Computed values

We ran r2SCAN meta-GGA on a Ga atom (bonded to 5 O; to 4 O without the defect; 2.35 Å from the defect) at interstitial H (charge +1; as a hydroxyl; nearest metals Ga at 2.3 Å, Ga at 2.4 Å, Ga at 2.7 Å, Ga at 2.9 Å and Ga at 3.1 Å) in amorphous GaZnO_x (Ga/Zn = 5/1) (remark: not checked against measurements; a learned potential made the glass; without the cell's charged background, about 0.2 eV higher per unit of positive charge; with the core hole its sign may differ) and found that its initial-state contribution to the Ga 1s binding energy shift from the average over Ga atoms in the defect-free film is -0.13 eV and its initial-state Ga 1s core-level binding energy shift relative to the same atom in the defect-free structure is 0.34 eV.

We ran r2SCAN meta-GGA on a Ga atom (with a share of the trapped electrons; neighbours O at 1.90, 1.96 and 2.01 Å; nearest metal Ga at 2.62 Å; 1.43 Å from the defect) at an O vacancy with one H 2.9 Å away (charge -1; as H on metal; the missing O was bonded to 1 In and 2 Ga; the metals nearest to the vacant site are Ga at 1.4 Å, Ga at 1.6 Å, In at 2.2 Å, Ga at 2.8 Å and Ga at 3.5 Å) in a-InGaZnO (In:Ga:Zn = 2:3:1) (remark: not checked against measurements; a learned potential made the glass; metals trap two of the electrons, and in HSE06 such forms are almost never as stable as charge +1; without the cell's charged background, about 0.2 eV higher per unit of positive charge; with the core hole its sign may differ) and found that its initial-state contribution to the Ga 1s binding energy shift from the average over Ga atoms in the defect-free film is 0.31 eV and its initial-state Ga 1s core-level binding energy shift relative to the same atom in the defect-free structure is 0.06 eV.

We ran r2SCAN meta-GGA on a Ga atom (bonded to 5 O; 2.35 Å from the defect) at interstitial H (charge +1; as a hydroxyl; nearest metals Ga at 2.3 Å, Ga at 2.4 Å, In at 2.8 Å, Ga at 3.0 Å and Ga at 3.0 Å) in amorphous InGaO_x (In/Ga = 1/2) (remark: not checked against measurements; a learned potential made the glass; without the cell's charged background, about 0.2 eV higher per unit of positive charge; with the core hole its sign may differ) and found that its initial-state contribution to the Ga 1s binding energy shift from the average over Ga atoms in the defect-free film is 0.17 eV and its initial-state Ga 1s core-level binding energy shift relative to the same atom in the defect-free structure is 0.33 eV.

We ran r2SCAN meta-GGA on a Ga atom (bonded to 4 O; 3.61 Å from the defect) at an O vacancy holding two H (charge +2; as one H on metal and a hydroxyl; the missing O was bonded to 1 In and 2 Ga; nearest metals Ga at 1.8 Å, Ga at 1.9 Å, In at 2.5 Å, Ga at 3.2 Å and Ga at 3.6 Å) in amorphous InGaO_x (In/Ga = 1/5) (remark: not checked against measurements; a learned potential made the glass; without the cell's charged background, about 0.2 eV higher per unit of positive charge; with the core hole its sign may differ) and found that its initial-state contribution to the Ga 1s binding energy shift from the average over Ga atoms in the defect-free film is 0.19 eV and its initial-state Ga 1s core-level binding energy shift relative to the same atom in the defect-free structure is 0.23 eV.

We ran r2SCAN meta-GGA on a Ga atom (bonded to 5 O; 3.34 Å from the defect) at interstitial H (charge -1; as H on metal; nearest metals Ga at 1.7 Å, Zn at 1.8 Å, Ga at 2.8 Å, Ga at 3.0 Å and Ga at 3.1 Å) in a-InGaZnO (In:Ga:Zn = 1:4:1) (remark: not checked against measurements; a learned potential made the glass; usually not the lowest form at this charge; without the cell's charged background, about 0.2 eV higher per unit of positive charge; with the core hole its sign may differ) and found that its initial-state contribution to the Ga 1s binding energy shift from the average over Ga atoms in the defect-free film is -0.33 eV and its initial-state Ga 1s core-level binding energy shift relative to the same atom in the defect-free structure is -0.17 eV.

When a Ga atom (bonded to 4 O and 1 H; to 5 O without the defect; 1.76 Å from the defect) at an O vacancy holding two H (charge +2; as one H on metal and a hydroxyl; the missing O was bonded to 2 Ga and 2 Zn; nearest metals Ga at 1.9 Å, Zn at 1.9 Å, Ga at 2.4 Å, Zn at 2.5 Å and Zn at 3.3 Å) in amorphous Ga-Zn oxide (Ga:Zn = 2:1) is calculated with r2SCAN meta-GGA (remark: not checked against measurements; a learned potential made the glass; without the cell's charged background, about 0.2 eV higher per unit of positive charge; with the core hole its sign may differ), the initial-state contribution to the Ga 1s binding energy shift from the average over Ga atoms in the defect-free film is 0.29 eV and the initial-state Ga 1s core-level binding energy shift relative to the same atom in the defect-free structure is 0.52 eV.

We ran r2SCAN meta-GGA on a Ga atom (bonded to 4 O; 3.94 Å from the defect) at an O vacancy (charge 0; the missing O was bonded to 3 Ga; nearest metals Ga at 1.6 Å, Ga at 1.6 Å, Ga at 2.7 Å, Ga at 3.1 Å and Ga at 3.6 Å) in amorphous Ga2O3 (remark: not checked against measurements; a learned potential made the glass; with the core hole its sign may differ) and found that its initial-state contribution to the Ga 1s binding energy shift from the average over Ga atoms in the defect-free film is -0.01 eV and its initial-state Ga 1s core-level binding energy shift relative to the same atom in the defect-free structure is -0.31 eV.